Simulation summary

Ti3V2N5 (space group P2/c) by r2SCAN → maximum magnetic moment on an individual atom 1.27 μB, μ_0M_s 0.00 T, magnitude of the spin polarization at the Fermi level 0.00 %, min(E_non-FM) − EFM -169 meV per magnetic atom
Mn(NH2)2 (space group P42/nmc) by r2SCAN+U+rVV10 → maximum magnetic moment on an individual atom 4.07 μB, μ_0M_s 0.00 T, min(E_non-FM) − EFM -67 meV per magnetic atom
Ba6Ni3O11 (space group Immm) by r2SCAN (remark: the magnetic order is undecided) → maximum magnetic moment on an individual atom 0.82 μB, μ_0M_s 0.10 T, magnitude of the spin polarization at the Fermi level 80 %, min(E_non-FM) − EFM 0.0 meV per magnetic atom
CsNa2YAl2V8Si14O46 (space group P1) by r2SCAN+U+rVV10 (remark: the magnetic order is undecided) → maximum magnetic moment on an individual atom 1.56 μB, μ_0M_s 0.04 T, min(E_non-FM) − EFM -8 meV per magnetic atom
MnRhAl (space group P4/mmm) by r2SCAN → maximum magnetic moment on an individual atom 3.83 μB, μ_0M_s 0.00 T, magnitude of the spin polarization at the Fermi level 0.00 %, min(E_non-FM) − EFM -162 meV per magnetic atom
Sr2TaP2 (space group P-421m) by r2SCAN (remark: the magnetic order is undecided) → maximum magnetic moment on an individual atom 0.08 μB, μ_0M_s 0.02 T, magnitude of the spin polarization at the Fermi level 22 %
ZnFeCrO4 (space group Imma) by r2SCAN+U → maximum magnetic moment on an individual atom 4.00 μB, μ_0M_s 0.32 T, min(E_non-FM) − EFM -39 meV per magnetic atom
Cr2Si (space group I4/mcm) by r2SCAN (remark: the magnetic order is undecided) → maximum magnetic moment on an individual atom 2.86 μB, μ_0M_s 0.17 T, magnitude of the spin polarization at the Fermi level 16 %, min(E_non-FM) − EFM -224 meV per magnetic atom
HfMo2O5 (space group C2/m) by r2SCAN (remark: the magnetic order is undecided) → maximum magnetic moment on an individual atom 0.43 μB, μ_0M_s 0.07 T, magnitude of the spin polarization at the Fermi level 58 %, min(E_non-FM) − EFM -2 meV per magnetic atom
LuIrO4 (space group P21/c) by r2SCAN → maximum magnetic moment on an individual atom 0.72 μB, μ_0M_s 0.00 T, magnitude of the spin polarization at the Fermi level 0.00 %, min(E_non-FM) − EFM -21 meV per magnetic atom
TiMo6Mn (space group R-3m) by PBEsol (remark: the magnetic order is undecided) → maximum magnetic moment on an individual atom 0.39 μB, μ_0M_s 0.03 T, magnitude of the spin polarization at the Fermi level 6 %, min(E_non-FM) − EFM 2 meV per magnetic atom
BiFe2SbO8 (space group P2) by r2SCAN+U → maximum magnetic moment on an individual atom 4.01 μB, μ_0M_s 0.00 T, min(E_non-FM) − EFM -42.2 meV per magnetic atom